First-principles data

ωB97M-V/SMD//B3LYP-D4 with no outer waters run on aqueous conversion of [Sr(C2H6O7P2)(H2O)5] (square antiprismatic, singlet, ligand bound by 1 alcohol OH and 2 phosphoryl O, protonated at coordinated alcohol O and phosphoryl O ×2) to [Sr(C2H6O7P2)(H2O)7] (capped square antiprismatic, singlet, ligand bound by 1 alcohol OH and 1 phosphoryl OH, protonated at coordinated alcohol O, coordinated phosphoryl O and phosphoryl O), balanced by liquid water; ligand, in any protonation state: 1-hydroxyethane-1,1-diphosphonate (remark: not checked against measurements) finished: ΔG⦵ at 25 °C = 20.9 kJ/mol
r²SCAN-D4/SMD//B3LYP-D4 with no outer waters run on aqueous conversion of [TeF4(H2O)] (distorted square pyramidal, singlet) to [TeF4(H2O)2] (octahedral, singlet), equation balanced using liquid H2O (remark: not checked against measurements) finished: ΔG⦵ at 25 °C = 10.6 kJ/mol
ωB97M-V/SMD//B3LYP-D4 with no outer waters run on the aqueous conversion of [CrO2(O2)(H2O)] (roughly trigonal bipyramidal, singlet, ligand bound by 2 O) to [CrO2(O2)(H2O)2] (trigonal prismatic, singlet, ligand bound by 2 O), balanced by liquid water; ligand, in any protonation state: peroxide (remark: not checked against measurements) finished: ΔG⦵ at 25 °C = 35.5 kJ/mol
ωB97M-V/SMD//B3LYP-D4 with 12 explicit outer waters and a learned potential's vibrations run on aqueous conversion of C4H5O6⁻ (singlet, protonated at alcohol O ×2 and carboxyl O) to C4H5O6⁻ (singlet, closed by a hydrogen bond from an acidic OH to another of its oxygens, protonated at alcohol O ×2 and carboxyl O), ligand, in any protonation state: L-tartrate (remark: not checked against measurements; unsure by about 10 kJ/mol) finished: ΔG⦵ at 25 °C = 14.0 kJ/mol
LC-ωPBE-D3(BJ)/SMD//B3LYP-D4 with no outer waters run on the aqueous conversion of [Sn(OH)(H2O)5]³⁺ (octahedral, singlet) to [Sn(OH)(H2O)6]³⁺ (pentagonal bipyramidal, singlet), balanced by liquid water (remark: not checked against measurements) finished: ΔG⦵ at 25 °C = 14.2 kJ/mol
LC-ωPBE-D3(BJ)/SMD//B3LYP-D4 with no outer waters run on aqueous conversion of [MoO2(O2)(H2O)2] (roughly trigonal prismatic, singlet, ligand bound by 2 O) to [MoO(O2)(OH)2(H2O)2] (pentagonal bipyramidal, singlet, ligand bound by 2 O), balanced by liquid water; ligand, in any protonation state: peroxide (remark: not checked against measurements) finished: ΔG⦵ at 25 °C = 15.3 kJ/mol
ωB97M-V/SMD//B3LYP-D4 with no outer waters run on aqueous conversion of [Co(C2H2O2S)(H2O)4] (octahedral, quartet, ligand bound by 1 carboxyl O and 1 thiol S) to [Co(C2H2O2S)(H2O)5] (octahedral, quartet, ligand bound by 1 thiol S), balanced by liquid water; ligand, in any protonation state: thioglycolate (remark: not checked against measurements) finished: ΔG⦵ at 25 °C = 32.8 kJ/mol
PBE0-D3(BJ)/SMD//B3LYP-D4 with no outer waters run on aqueous conversion of [Zn(C3H3O4)(H2O)5]⁺ (octahedral, singlet, ligand bound by 1 carboxyl O, protonated at carboxyl O) to [Zn(C3H3O4)(H2O)4]⁺ (trigonal bipyramidal, singlet, ligand bound by 1 carboxyl O, protonated at carboxyl O), balanced by liquid water; ligand, in any protonation state: malonate (remark: not checked against measurements) finished: ΔG⦵ at 25 °C = 3.5 kJ/mol
ωB97M-V/SMD//B3LYP-D4 with no outer waters run on aqueous conversion of [Ti(H3SiO4)(OH)3(H2O)2] (distorted octahedral, singlet, ligand bound by 1 O, protonated at O ×3) to [Ti(H3SiO4)(OH)3(H2O)] (trigonal bipyramidal, singlet, ligand bound by 1 O, protonated at O ×3), balanced by liquid water; ligand, in any protonation state: silicate (remark: not checked against measurements) finished: ΔG⦵ at 25 °C = -7.0 kJ/mol
r²SCAN-D4/SMD//B3LYP-D4 with no outer waters run on the aqueous conversion of [Fe(C3H7NO2)(OH)(H2O)4]²⁺ (octahedral, sextet, ligand bound by 1 carboxyl O, protonated at amine N) to [Fe(C3H6NO2)(H2O)4]²⁺ (octahedral, sextet, ligand bound by 1 amine N and 1 carboxyl O), balanced by liquid water; ligand, in any protonation state: L-alaninate (remark: not checked against measurements) finished: ΔG⦵ at 25 °C = 18.3 kJ/mol
PBE0-D3(BJ)/SMD//B3LYP-D4 with no outer waters run on aqueous conversion of [Zr(C2H3O2)(OH)(H2O)6]²⁺ (dodecahedral, singlet, ligand bound by 1 carboxyl O) to [Zr(C2H3O2)(OH)(H2O)5]²⁺ (dodecahedral, singlet, ligand bound by 2 carboxyl O), balanced by liquid water; ligand, in any protonation state: acetate (remark: not checked against measurements) finished: ΔG⦵ at 25 °C = -18.1 kJ/mol
LC-ωPBE-D3(BJ)/SMD//B3LYP-D4 with no outer waters run on aqueous conversion of [Co(HO2)(H2O)5]⁺ (octahedral, quartet, ligand bound by 1 O, protonated at O) to [Co(HO2)(H2O)4]⁺ (trigonal bipyramidal, quartet, ligand bound by 1 O, protonated at O), balanced by liquid water; ligand, in any protonation state: peroxide (remark: not checked against measurements) finished: ΔG⦵ at 25 °C = 3.0 kJ/mol
LC-ωPBE-D3(BJ)/SMD//B3LYP-D4 with no outer waters run on reaction [GaF3(OH)(H2O)2]⁻ (octahedral, singlet) → [GaF3(OH)(H2O)]⁻ (trigonal bipyramidal, singlet) in water, equation balanced using liquid H2O (remark: not checked against measurements) finished: ΔG⦵ at 25 °C = -29.3 kJ/mol
r²SCAN-D4/SMD//B3LYP-D4 with no outer waters run on aqueous conversion of [In(C2H4NO2)2(H2O)2]⁺ (octahedral, singlet, ligand bound by 2 amine N and 2 carboxyl O) to [In(C2H4NO2)2(H2O)3]⁺ (capped octahedral, singlet, ligand bound by 2 amine N and 2 carboxyl O), balanced by liquid water; ligand, in any protonation state: glycinate (remark: not checked against measurements) finished: ΔG⦵ at 25 °C = 16.2 kJ/mol
PBE0-D3(BJ)/SMD//B3LYP-D4 with no outer waters run on aqueous conversion of [Ni(OH)3(H2O)3]⁻ (distorted octahedral, triplet) to [Ni(OH)3(H2O)]⁻ (tetrahedral, triplet), equation balanced using liquid H2O (remark: not checked against measurements) finished: ΔG⦵ at 25 °C = -13.5 kJ/mol
LC-ωPBE-D3(BJ)/SMD//B3LYP-D4 with no outer waters run on the aqueous conversion of [Cu(C6H5N3)(H2O)2]⁺ (distorted T-shaped, singlet, ligand bound by 1 ring N, protonated at ring N) to [Cu(C6H5N3)(H2O)]⁺ (linear, singlet, ligand bound by 1 ring N, protonated at ring N), balanced by liquid water; ligand, in any protonation state: benzotriazole (remark: not checked against measurements) finished: ΔG⦵ at 25 °C = 0.0 kJ/mol
ωB97M-V/SMD//B3LYP-D4 with no outer waters run on aqueous conversion of [Hg(NH3)3(H2O)2]²⁺ (trigonal bipyramidal, singlet) to [Hg(NH3)3]²⁺ (T-shaped, singlet), equation balanced using liquid H2O (remark: not checked against measurements) finished: ΔG⦵ at 25 °C = -4.8 kJ/mol
ωB97M-V/SMD//B3LYP-D4 with no outer waters run on the aqueous conversion of [Pb(NH3)(OH)(H2O)2]⁺ (distorted seesaw, singlet) to [Pb(NH3)(OH)]⁺ (bent, singlet), balanced by liquid water (remark: not checked against measurements) finished: ΔG⦵ at 25 °C = 8.6 kJ/mol
PBE0-D3(BJ)/SMD//B3LYP-D4 with no outer waters run on aqueous conversion of [Mg(C5H7O2)(H2O)4]⁺ (octahedral, singlet, ligand bound by 2 carbonyl O) to [Mg(C5H7O2)(H2O)3]⁺ (trigonal bipyramidal, singlet, ligand bound by 2 carbonyl O), balanced by liquid water; ligand, in any protonation state: acetylacetonate (remark: not checked against measurements) finished: ΔG⦵ at 25 °C = 9.0 kJ/mol
LC-ωPBE-D3(BJ)/SMD//B3LYP-D4 with no outer waters run on the aqueous conversion of [Co(NH3)(H2O)5]²⁺ (octahedral, quartet) to [Co(NH3)(H2O)4]²⁺ (trigonal bipyramidal, quartet), balanced by liquid water (remark: not checked against measurements) finished: ΔG⦵ at 25 °C = 13.1 kJ/mol
LC-ωPBE-D3(BJ)/SMD//B3LYP-D4 with no outer waters run on aqueous conversion of [NbO2(OH)3]²⁻ (distorted trigonal bipyramidal, singlet) to [NbO(OH)5]²⁻ (octahedral, singlet), equation balanced using liquid H2O (remark: not checked against measurements) finished: ΔG⦵ at 25 °C = 9.0 kJ/mol
ωB97M-V/SMD//B3LYP-D4 with 12 explicit outer waters and a learned potential's vibrations run on aqueous conversion of [CeF5(H2O)2]⁻ (pentagonal bipyramidal, singlet) to [CeF5(H2O)]⁻ (octahedral, singlet), equation balanced using liquid H2O (remark: not checked against measurements; unsure by about 10 kJ/mol) finished: ΔG⦵ at 25 °C = 17.0 kJ/mol
PBE0-D3(BJ)/SMD//B3LYP-D4 with no outer waters run on aqueous conversion of [WOF(OH)2(H2O)2] (distorted octahedral, doublet) to [WOF(OH)2(H2O)] (trigonal bipyramidal, doublet), equation balanced using liquid H2O (remark: not checked against measurements) finished: ΔG⦵ at 25 °C = 4.5 kJ/mol
LC-ωPBE-D3(BJ)/SMD//B3LYP-D4 with no outer waters run on the aqueous conversion of [MoO2(HPO4)(H2PO4)(OH)(H2O)]²⁻ (distorted octahedral, singlet, ligand bound by 2 phosphoryl O, protonated at phosphoryl O ×3) to [MoO2(HPO4)(H2PO4)(OH)]²⁻ (square pyramidal, singlet, ligand bound by 2 phosphoryl O, protonated at phosphoryl O ×3), balanced by liquid water; ligand, in any protonation state: phosphate (remark: not checked against measurements) finished: ΔG⦵ at 25 °C = -1.3 kJ/mol
LC-ωPBE-D3(BJ)/SMD//B3LYP-D4 with no outer waters run on aqueous conversion of [Pb(C4H4O6)(H2O)] (distorted seesaw, singlet, ligand bound by 1 alcohol OH and 2 carboxyl O, protonated at alcohol O and coordinated alcohol O) to [Pb(C4H4O6)(H2O)2] (square pyramidal, singlet, ligand bound by 1 alcohol OH and 2 carboxyl O, protonated at alcohol O and coordinated alcohol O), balanced by liquid water; ligand, in any protonation state: L-tartrate (remark: not checked against measurements) finished: ΔG⦵ at 25 °C = 15.2 kJ/mol
ωB97M-V/SMD//B3LYP-D4 with no outer waters run on the aqueous conversion of [Cu(NH3)(H2O)4]²⁺ (square pyramidal, doublet) to [Cu(NH3)(H2O)5]²⁺ (octahedral, doublet), balanced by liquid water (remark: not checked against measurements) finished: ΔG⦵ at 25 °C = -3.8 kJ/mol
PBE0-D3(BJ)/SMD//B3LYP-D4 with no outer waters run on aqueous conversion of [Cu(S2O3)(H2O)3] (square pyramidal, doublet, ligand bound by 1 S and 1 sulfuryl O) to [Cu(S2O3)(H2O)2] (square planar, doublet, ligand bound by 1 S and 1 sulfuryl O), balanced by liquid water; ligand, in any protonation state: thiosulfate (remark: not checked against measurements) finished: ΔG⦵ at 25 °C = 6.4 kJ/mol
ωB97M-V/SMD//B3LYP-D4 with no outer waters run on the aqueous conversion of [Fe(C2H4NO2)(OH)(H2O)3]⁺ (octahedral, sextet, ligand bound by 1 amine N and 1 carboxyl O) to [Fe(C2H5NO2)(OH)2(H2O)3]⁺ (octahedral, sextet, ligand bound by 1 carboxyl O, protonated at amine N), balanced by liquid water; ligand, in any protonation state: glycinate (remark: not checked against measurements) finished: ΔG⦵ at 25 °C = 17.6 kJ/mol
r²SCAN-D4/SMD//B3LYP-D4 with no outer waters run on aqueous conversion of [Pb(H2O)6]²⁺ (distorted pentagonal pyramidal, singlet) to [Pb(H2O)3]²⁺ (trigonal pyramidal, singlet), equation balanced using liquid H2O (remark: not checked against measurements) finished: ΔG⦵ at 25 °C = 7.3 kJ/mol
r²SCAN-D4/SMD//B3LYP-D4 with no outer waters run on the aqueous conversion of [FeCl3(H2O)3] (distorted octahedral, sextet) to [FeCl3(H2O)2] (trigonal bipyramidal, sextet), balanced by liquid water (remark: not checked against measurements) finished: ΔG⦵ at 25 °C = 6.2 kJ/mol
PBE0-D3(BJ)/SMD//B3LYP-D4 with no outer waters run on the aqueous conversion of [Co(O2)(H2O)5]⁺ (octahedral, quintet, ligand bound by 1 O) to [Co(O2)(H2O)4]⁺ (octahedral, quintet, ligand bound by 2 O), balanced by liquid water; ligand, in any protonation state: peroxide (remark: not checked against measurements; a ligand is largely a radical, so the oxidation state is only formal) finished: ΔG⦵ at 25 °C = 5.5 kJ/mol
ωB97M-V/SMD//B3LYP-D4 with no outer waters run on aqueous conversion of [TeF2(OH)2] (seesaw, singlet) to [TeF2(OH)2(H2O)] (square pyramidal, singlet), equation balanced using liquid H2O (remark: not checked against measurements) finished: ΔG⦵ at 25 °C = 9.9 kJ/mol